formula  functional  remark  result
Fm-3m NaCl(110) on Pm-3m Rb3AuO(110), fit 2  r²SCAN+rVV10  -  work of separation 0.447 J/m2; shortest interatomic distance across the interface 2.17 Å; dipole-induced potential shift at the interface 1.48 eV
I41/amd Sn(110) on I4/mmm WSi2(001), fit 3  r²SCAN+rVV10  -  work of separation 1.92 J/m2; shortest interatomic distance across the interface 2.58 Å; contact potential difference Φ(Sn) − Φ(WSi2) -0.0797 eV
Pt(111) on In2O3(110) (bixbyite structure)  r²SCAN+rVV10  this method failed a lab check: a work of adhesion's change between two substrates  work of separation 1.75 J/m2; work of adhesion (lesser of the work of separation and twice the metal surface energy) 1.75 J/m2; contact angle 99.7 deg
Au2O3(100) on ZrSiO4(100)  r²SCAN+rVV10  -  work of separation 0.653 J/m2; shortest interatomic distance across the interface 2.01 Å; dipole-induced potential shift at the interface 0.0638 eV
δ-NbN(100) on NiSi(111)  r²SCAN+rVV10  -  work of separation 2.48 J/m2; shortest interatomic distance across the interface 1.90 Å; contact potential difference Φ(NbN) − Φ(NiSi) -1.43 eV
CsF(100) on Si(100)  r²SCAN+rVV10  -  work of separation 0.500 J/m2; shortest interatomic distance across the interface 1.70 Å; dipole-induced potential shift at the interface -2.32 eV
Cd2GeAs4(100) on CaF2(111)  r²SCAN+rVV10  -  work of separation 0.297 J/m2; shortest interatomic distance across the interface 3.12 Å; dipole-induced potential shift at the interface -0.0392 eV
Mo2GaC(0001) on Al(111), fit 4  r²SCAN+rVV10  -  work of separation 4.17 J/m2; shortest interatomic distance across the interface 2.56 Å; contact potential difference Φ(Mo2GaC) − Φ(Al) 0.623 eV
P6/mmm YGa2(11-20) on P-62m Yb3Si5(10-10)  r²SCAN+rVV10  -  work of separation 2.83 J/m2; shortest interatomic distance across the interface 2.35 Å
Sb2S3(100) on HfSe2(0001)  r²SCAN+rVV10  -  work of separation 0.239 J/m2; shortest interatomic distance across the interface 3.38 Å; dipole-induced potential shift at the interface -0.0330 eV
Nb(110)/tetragonal zirconia-type HfO2(001) stack  r²SCAN+rVV10  this method failed a lab check: a work of adhesion's change between two substrates  work of separation 2.37 J/m2; work of adhesion (lesser of the work of separation and twice the metal surface energy) 2.37 J/m2; contact angle 92.5 deg
MnF2(100) on monoclinic BiVO4(11-1), fit 2  r²SCAN+rVV10  -  work of separation 0.813 J/m2; shortest interatomic distance across the interface 2.08 Å; dipole-induced potential shift at the interface 1.47 eV
trigonal Pr2O3(0001) on CuInS2(101)  r²SCAN+rVV10  -  work of separation 0.793 J/m2; shortest interatomic distance across the interface 2.11 Å; dipole-induced potential shift at the interface -0.875 eV
AlInN2(110) [wurtzite (10-10)] on hexagonal CdS(10-10)  r²SCAN+rVV10  -  work of separation 0.913 J/m2; shortest interatomic distance across the interface 2.26 Å; dipole-induced potential shift at the interface -0.967 eV
TaN(10-10) (P-62m) on Ru4Si3(001)  r²SCAN+rVV10  -  work of separation 3.86 J/m2; shortest interatomic distance across the interface 2.04 Å
TaRuSb(110) on InGaAs2(112) [zincblende (110)], fit 2  r²SCAN+rVV10  -  work of separation 2.09 J/m2; shortest interatomic distance across the interface 2.48 Å; dipole-induced potential shift at the interface 0.357 eV
LiH(100) on Cu2ZnSnS4(001), fit 2  r²SCAN+rVV10  -  work of separation 0.681 J/m2; shortest interatomic distance across the interface 1.67 Å; dipole-induced potential shift at the interface -1.33 eV
Fm-3m Li2S(111) on Pnma Sr2Si(100)  r²SCAN+rVV10  -  work of separation 0.778 J/m2; shortest interatomic distance across the interface 2.60 Å; dipole-induced potential shift at the interface -0.318 eV
Mo2C(101) on hexagonal MoTe2(0001)  r²SCAN+rVV10  this method failed a lab check: work of separation  work of separation 1.52 J/m2
δ-NbN(100) on ThCl4(001)  r²SCAN+rVV10  this method failed a lab check: work of separation  work of separation 0.842 J/m2
Ba4Sb2O(001) on monoclinic BiVO4(010)  r²SCAN+rVV10  -  work of separation 0.987 J/m2; shortest interatomic distance across the interface 2.63 Å; dipole-induced potential shift at the interface -1.52 eV
Pm-3m CuAu3(100) on Pnma YCuS2(100)  r²SCAN+rVV10  this method failed a lab check: work of separation  work of separation 1.28 J/m2
LaNi2(110) on Cu2ZnGeS4(110), fit 2  r²SCAN+rVV10  this method failed a lab check: work of separation  work of separation 2.65 J/m2
Pb(100) on Ag2BaGeS4(001)  r²SCAN+rVV10  this method failed a lab check: work of separation  work of separation 0.459 J/m2